Computed values

sulfur impurity at the (11-24)[1-100] symmetric tilt boundary in hexagonal close-packed ruthenium (one solute per 0.65 nm² of GB, occupying the Ru site that is most compressed) was studied in DFT-r2SCAN (remark: this method missed its lab check), where its energy change on moving the solute from a substitutional site in bulk Ru to the segregation site equals -0.63 eV.